First-principles data

Task: estimate the GFN1-xTB (tight binding) result for 4H-SiC (P63mc) (+1.6% uniaxial strain along [11-20]).
Answer: calculated direct band gap 3.105 eV
Measurements on unstrained SiC (3C, F-43m) find a smallest direct gap of 6.0 eV (298 K).

Q: What does DFT-PBEsol give for 4H-ZnS (5 GPa)?
A: The calculated VBM–CBM gap is 2.37 eV.
When ZnS (4H, P63mc) at ambient pressure is measured, the band gap is 3.85 eV.

Q: What does DFT (r2SCAN) give for Rb$_2$Li$_2$ThO$_4$ (C2/m) ((010) biaxial strain, ε = +2.25%)?
A: The lowest Γ-point phonon frequency excluding acoustic modes (imaginary reported as negative) is 38.33 cm⁻¹, the mean electronic dielectric constant ε$_∞$ is 3.169 and the directionally averaged long-wavelength refractive index is 1.780.

Q: What does r2SCAN+D3(BJ) give for SrCaBi$_4$O$_8$ (Cm) ((100) biaxial strain, ε = -1.2%)?
A: The ΔE vs. the undeformed cell is 1.461 meV atom⁻¹ and the average in-plane stress (tensile positive) is -1.135 GPa.

Q: What does hybrid DFT (HSE06) give for Ge$_9$C (R3m) (-1.6% axial strain in the [0001] direction)?
A: The electronic DOS in a window of about ±0.2 eV centered on the Fermi energy is 0.053 states/eV per atom, the ΔE vs. the undeformed cell is 3.010 meV atom⁻¹ and the uniaxial stress (+ tensile, − compressive) is -2.916 GPa.

Q: What does DFT-PBEsol give for cubic TiS$_2$ ((110) biaxial strain, ε = -2.25%) (remark: without LO-TO splitting)?
A: The highest optical phonon frequency at Γ is 391 cm⁻¹.

Q: What does DFT-PBEsol give for Pt$_6$AgSb (Fm$\bar{3}$m) (at the lattice parameters of Pt$_6$CuSb)?
A: The lowest Γ-point phonon frequency excluding acoustic modes (imaginary reported as negative) is 40.40 cm⁻¹.

Task: estimate the DFT-PBEsol result for CsVTeSe$_2$ (P$\bar{1}$).
Answer: formation energy per atom -0.71 eV/atom

Task: estimate the DFT (r2SCAN) result for InGa4P5 (R3m) (+2% uniaxial strain along [0001], other dimensions held).
Answer: lowest Γ-point phonon frequency excluding acoustic modes (imaginary reported as negative) 50.74 cm⁻¹, mean electronic dielectric constant ε$_∞$ 9.678 and directionally averaged long-wavelength refractive index 3.111

Task: estimate the hybrid DFT (HSE06) result for Al$_3$P$_2$As (I$\bar{4}$m2).
Answer: formation energy per atom -0.69 eV/atom

Task: estimate the DFT (r2SCAN) result for Cs$_2$TeBr$_4$I$_2$ (C2/m).
Answer: hole effective mass (harmonic mean over directions) 1.132 m_0

Q: What does DFT-PBEsol give for ordered InSb$_{0.6}$As$_{0.4}$ (C2)?
A: The bulk modulus is 47 GPa.